Simulation summary

At the PET-OMat-S (machine-learned potential) level, MoWIrCo (P4/mmm, no. 123) (SL with (m, n) = (1, 1)) shows a heat of formation of -0.12 eV atom⁻¹.
At the LDA level, a sheet of PbSnSe2 (remark: doubtful: it includes the strain energy of another functional's geometry) shows a heat of formation of -0.22 eV atom⁻¹.
At the LDA level, TaAs (I4_1md, no. 109) (remark: doubtful: it includes the strain energy of another functional's geometry) shows a heat of formation of -0.55 eV atom⁻¹.
At the PBEsol level, Rh3Sn (Pm-3m) shows a N(E) within ~0.4 eV of EF of 1.115 states/eV per atom.
At the PBEsol level, A15 Nb3Ge shows a N(E) within ~0.4 eV of EF of 1.112 states/eV per atom.
At the PBEsol+DMFT level, MnCo3Al2Ga2 (P4/mmm, no. 123) (SL with (m, n) = (4, 4)) shows a maximum long-time d-shell magnetic moment in the paramagnetic phase of 2.155 Bohr magnetons and a largest equal-time local magnetic moment of any d shell of 2.710 Bohr magnetons.
According to HSE06, FeN2 (Pnnm, no. 58) has an average volume per atom of 7.4 Å3/atom.
According to r²SCAN+rVV10, Cs2Tl2NiPdSe4 (Pmm2) (1 + 1 superlattice) has an electron band mass of 0.58 mₑ.
At the MS-PBEl level, Y4AgAuMg2 (P4/mmm, no. 123) (SL with (m, n) = (1, 1)) (remark: doubtful: it includes the strain energy of another functional's geometry) shows a heat of formation of -0.34 eV atom⁻¹.
According to BEEF-vdW, HfZrSn2S8 (P2/m) (1 + 1 superlattice) has a median photon energy hν for optical transitions of 4.456 eV.
At the PBEsol level, In (R-3m, no. 166) shows a N(E) within ~0.4 eV of EF of 0.429 states/eV per atom.
At the r²SCAN+rVV10 level, B11 TiAu (P4/nmm) (remark: doubtful: it includes the strain energy of another functional's geometry) shows a heat of formation of -0.48 eV atom⁻¹.